Calculated properties

a free-standing (-111) film of 6 cation layers cut from monoclinic (P21/c) HfO2, bare, doped with 1 Ta for Hf and 1 N for O per 44 Å² cell, dopants in the middle layers
functional: one-shot HSE06 on r²SCAN+rVV10 orbitals and geometries
remark: not checked against measurements
solution energy (taking up monoclinic TaON and giving off monoclinic HfO2): 0.523 eV per Ta